Task: estimate the DFT-PBE result for CuZnH3 (Pm-3m).
Answer: calculated band gap 0.00 eV